First-principles data

Q: What does DFT (r2SCAN) give for IrAg [Cmmm]?
A: The volume is 15.8 Å³ per atom.

Task: estimate the WC result for TaV3C4 [P-6m2] (same cell size and shape as TaNb3C4).
Answer: theoretical band gap 0.00 eV